First-principles data

Compound & Space group & Method & Result \\
\hline
HfTi2Ni3PdAs4 & Pm, no. 6 & r2SCAN meta-GGA & mean Bader charge (Hf) 1.73 e; mean Bader charge (Ti) 1.42 e; mean Bader charge (Ni) -0.16 e; mean Bader charge (Pd) -0.48 e; mean Bader charge (As) -0.91 e \\
Ca6Te5 & C2/m & r2SCAN+rVV10 & mean Bader charge (Ca) 1.41 e; mean Bader charge (Te) -1.52 e \\
Sr2Pd4InGa3 & P-4m2, no. 115 & r2SCAN meta-GGA & mean Bader charge (Sr) 1.42 e; mean Bader charge (Pd) -0.91 e; mean Bader charge (In) 0.28 e; mean Bader charge (Ga) 0.17 e \\
ErNiAl & P-62m, no. 189 & r2SCAN meta-GGA & mean Bader charge (Er) 1.44 e; mean Bader charge (Ni) -2.05 e; mean Bader charge (Al) 0.61 e \\
BaDyFe2O5 & Pmma, no. 51 & r2SCAN+U & mean Bader charge (Ba) 1.56 e; mean Bader charge (Dy) 2.21 e; mean Bader charge (Fe) 1.58 e; mean Bader charge (O) -1.38 e \\
(NH4)2PO2NH2S & P-1, no. 2 & r2SCAN+rVV10 & mean Bader charge (P) 3.32 e; mean Bader charge (O) -1.54 e; mean Bader charge (N) -1.36 e; mean Bader charge (H) 0.49 e; mean Bader charge (S) -1.06 e \\
SrCo2(AsO4)2 & P-1, no. 2 & r2SCAN+U & mean Bader charge (Sr) 1.71 e; mean Bader charge (Co) 1.43 e; mean Bader charge (As) 2.80 e; mean Bader charge (O) -1.27 e \\
SrZnCo(PO4)2 & P-1, no. 2 & r2SCAN+U & mean Bader charge (Sr) 1.71 e; mean Bader charge (Zn) 1.41 e; mean Bader charge (Co) 1.45 e; mean Bader charge (P) 3.87 e; mean Bader charge (O) -1.54 e \\
RbTiNbO5 & Pnma, no. 62 & r2SCAN meta-GGA & mean Bader charge (Rb) 0.88 e; mean Bader charge (Ti) 2.32 e; mean Bader charge (Nb) 2.83 e; mean Bader charge (O) -1.21 e \\
Hf3ZrC4 & Pm-3m, no. 221 & r2SCAN meta-GGA & mean Bader charge (Hf) 2.06 e; mean Bader charge (Zr) 2.01 e; mean Bader charge (C) -2.05 e \\
Sc3Zn3Ga & Imm2, no. 44 & r2SCAN meta-GGA & mean Bader charge (Sc) 1.41 e; mean Bader charge (Zn) -1.09 e; mean Bader charge (Ga) -0.97 e \\
LaFe2SiB & I4mm, no. 107 & r2SCAN meta-GGA & mean Bader charge (La) 1.44 e; mean Bader charge (Fe) 0.05 e; mean Bader charge (Si) -0.68 e; mean Bader charge (B) -0.86 e \\
EuFe4Al8 & I4/mmm & r2SCAN meta-GGA & mean Bader charge (Eu) 1.16 e; mean Bader charge (Fe) -1.65 e; mean Bader charge (Al) 0.68 e \\
KSbS2 & P2/c, no. 13 & r2SCAN+rVV10 & mean Bader charge (K) 0.82 e; mean Bader charge (Sb) 1.19 e; mean Bader charge (S) -1.01 e \\
MoCrNi2 & I4/mmm, no. 139 & r2SCAN meta-GGA & mean Bader charge (Mo) 0.36 e; mean Bader charge (Cr) 0.62 e; mean Bader charge (Ni) -0.49 e \\
La6Ru3Au & P21/m, no. 11 & r2SCAN meta-GGA & mean Bader charge (La) 1.13 e; mean Bader charge (Ru) -1.77 e; mean Bader charge (Au) -1.46 e \\
CdZn2Se3 & Cc & r2SCAN+rVV10 & mean Bader charge (Cd) 0.80 e; mean Bader charge (Zn) 0.83 e; mean Bader charge (Se) -0.82 e \\
CaCuSn2 & Cmcm, no. 63 & r2SCAN meta-GGA & mean Bader charge (Ca) 1.35 e; mean Bader charge (Cu) -0.43 e; mean Bader charge (Sn) -0.46 e \\
CoGeS & P21, no. 4 & r2SCAN meta-GGA & mean Bader charge (Co) 0.23 e; mean Bader charge (Ge) 0.41 e; mean Bader charge (S) -0.64 e \\
AgZn4Ga & C2/m & r2SCAN meta-GGA & mean Bader charge (Ag) -0.37 e; mean Bader charge (Zn) 0.11 e; mean Bader charge (Ga) -0.06 e \\
Y6Zn23 & Fm-3m, no. 225 & r2SCAN meta-GGA & mean Bader charge (Y) 1.50 e; mean Bader charge (Zn) -0.37 e \\
Ag3SbCl2F6 & C2/m, no. 12 & r2SCAN meta-GGA & mean Bader charge (Ag) 0.68 e; mean Bader charge (Sb) 3.38 e; mean Bader charge (Cl) -0.54 e; mean Bader charge (F) -0.73 e \\
Na2AgHgCl5 & Cmc21 & r2SCAN+rVV10 & mean Bader charge (Na) 0.89 e; mean Bader charge (Ag) 0.60 e; mean Bader charge (Hg) 0.92 e; mean Bader charge (Cl) -0.66 e \\
Ag2TeSe3 & Cc & r2SCAN+rVV10 & mean Bader charge (Ag) 0.39 e; mean Bader charge (Te) 0.75 e; mean Bader charge (Se) -0.51 e \\